clean W(110) surface, surface W atom (bonded to 10 W, and to 2 C and Ru of the adsorbate; level with the adsorbate-free surface's top heavy atom) beside reacted tricarbonyl(2,3-dimethylbutadiene)ruthenium (split into C8H10O2Ru (on W) and CO (on W)), coverage = 0.88/nm2 by r2SCAN ΔSCF on r2SCAN+rVV10 geometries (remark: its lab check passed, but had no case like this; other products may be lower) => Fermi-referenced W 4f7/2 XPS binding energy calibrated to a single measured peak 31.21 eV, EB(W 4f7/2) − EB(substrate W 4f7/2) -0.18 eV, initial-state contribution to the W 4f7/2 core-level shift relative to the substrate peak -0.13 eV, final-state (screening) contribution to the W 4f7/2 binding energy shift from the substrate line -0.05 eV